Formula	Space group	Theory	Median energy of the optical transitions [eV]
ordered Li$_{2}$Si$_{0.5}$Ge$_{0.5}$S$_{3}$	Cm, no. 8	DFT-HSE06	7.700